Q: What does r²SCAN, from the Fermi surface give for Sc2Al3 (space group Fdd2)?
A: The average plasma frequency ω_p is 3.18 eV.

Q: What does r²SCAN, from the Fermi surface give for sigma-phase AlTa2?
A: The average plasma frequency ω_p is 2.28 eV.

Q: What does r²SCAN, from the Fermi surface give for NaNb5Se8 (space group #12)?
A: The average plasma frequency ω_p is 1.70 eV.

Q: What does r²SCAN+rVV10, from the Fermi surface give for Br6Cs2HgIn (space group #225)?
A: The average plasma frequency ω_p is 2.63 eV.

Task: estimate the r²SCAN, from the Fermi surface result for Au4In2Pd (space group #65).
Answer: average plasma frequency ω_p 5.80 eV

Q: What does r²SCAN, from the Fermi surface give for Hf4Ni3Rh (space group #25)?
A: The average plasma frequency ω_p is 3.47 eV.

Task: estimate the r²SCAN, from the Fermi surface result for D022 Al3Hf.
Answer: average plasma frequency ω_p 5.03 eV

Q: What does r²SCAN, from the Fermi surface give for Au3GeY4 (space group #25)?
A: The average plasma frequency ω_p is 2.97 eV.

Q: What does r²SCAN, from the Fermi surface give for HfPt6Ta (space group #194)?
A: The average plasma frequency ω_p is 2.43 eV.

Q: What does r²SCAN, from the Fermi surface give for BaPdSn (space group #14)?
A: The average plasma frequency ω_p is 1.99 eV.

Q: What does r²SCAN, from the Fermi surface give for AlPtY (space group #62)?
A: The average plasma frequency ω_p is 3.56 eV.

Q: What does r²SCAN, from the Fermi surface give for N4YZr3 (space group #65)?
A: The average plasma frequency ω_p is 6.69 eV.

Task: estimate the r²SCAN, from the Fermi surface result for AuBa2Ir (space group #11).
Answer: average plasma frequency ω_p 2.49 eV

Q: What does r²SCAN+rVV10, from the Fermi surface give for CuRhZr2 (space group #225)?
A: The average plasma frequency ω_p is 5.02 eV.

Task: estimate the r²SCAN, from the Fermi surface result for ZrGeSi (space group Cmcm).
Answer: average plasma frequency ω_p 3.75 eV

Q: What does r²SCAN+rVV10, from the Fermi surface give for HfMoP (space group P-62m)?
A: The average plasma frequency ω_p is 2.59 eV.

Q: What does r²SCAN+rVV10, from the Fermi surface give for As2Hf (space group #62)?
A: The average plasma frequency ω_p is 1.60 eV.

Q: What does r²SCAN+rVV10, from the Fermi surface give for InSbSe4 (space group #10)?
A: The average plasma frequency ω_p is 0.89 eV.

Task: estimate the r²SCAN, from the Fermi surface result for Au2Cd3In (space group #26).
Answer: average plasma frequency ω_p 5.46 eV

Task: estimate the r²SCAN+rVV10, from the Fermi surface result for Bi2CsPt2 (space group #12).
Answer: average plasma frequency ω_p 3.59 eV

Q: What does r²SCAN, from the Fermi surface give for A15 SbV3?
A: The average plasma frequency ω_p is 1.87 eV.

Task: estimate the r²SCAN+rVV10, from the Fermi surface result for PdCd (space group P4/mmm).
Answer: average plasma frequency ω_p 7.22 eV

Q: What does r²SCAN, from the Fermi surface give for Te2Y3 (space group #62)?
A: The average plasma frequency ω_p is 1.89 eV.

Q: What does r²SCAN, from the Fermi surface give for Nb3S4 (space group #176)?
A: The average plasma frequency ω_p is 1.72 eV.